DFT results

According to r2SCAN, Ca₃Pt (P6₃/mmc) has an enthalpy of formation of -0.5 eV atom⁻¹.

At the r2SCAN+U+rVV10 level, the (011) face of titanium(IV) fluoride (P1) shows a surface energy γ of 0.2 J m-2.

At the r2SCAN+rVV10 level, the (001) face of B₂SO₆ (C2) shows a surface energy γ of 0.7 J m-2.

According to HSE06, Rb₅AgP₂ (R3̄m) has a calculated bandgap of 1.4 eV.

At the r2SCAN level, NaBaAgSiO4 (P212121) shows an enthalpy of formation of -2.3 eV atom⁻¹.

At the the study of adsorption in HSE06 (starting from r2SCAN's structures) level, the (105) face of Hf₃Ta₂C₅ (Immm) shows an energy of oxygen adsorption with the Heyd–Scuseria–Ernzerhof (HSE06) functional of 0.26 eV.

At the r2SCAN+rVV10 level, AgTaWS₄ (Cmcm) shows a magnetic moment per atom of 0.0 μB per atom.

According to r2SCAN, Sr₅Nb₂O₁₀ (C2) has an enthalpy of formation of -3.1 eV atom⁻¹.

At the r2SCAN level, Be₇HgPo₄Te₄ (C2) shows a magnetic moment per atom of 0.0 μB per atom.

According to r2SCAN, KMg₂(BF₄)F₄ (P2₁/m) has a density ρ of 2.57 g/cm³, a decomposition energy ΔEd (compound minus competing phases) of 81 meV/atom and an E_coh of 4.92 eV atom⁻¹.

According to B3LYP, Cu₁₂SnSi₅O₁₈ (P1) has a calculated bandgap of 1.9 eV.

At the r2SCAN level, MnTiN₂ (Pna2₁) shows an enthalpy of formation of -1.2 eV atom⁻¹.